DFT results

crystal, case, functional, remark, oxygen-17 quadrupolar coupling C_Q [MHz]
InGaZnO4 in the amorphous state, "O atom (bonded to 1 In, 1 Ga and 1 Zn; 3.03 Å from the defect) at an O vacancy holding two H (charge 0; as two H on metals; the missing O was bonded to 2 Ga and 1 Zn; nearest metals Ga at 1.7 Å, Ga at 1.9 Å, Zn at 2.0 Å, Zn at 3.8 Å and In at 3.9 Å)", LAK on r2SCAN geometries, such values missed their lab check; a learned potential made the glass, 4.29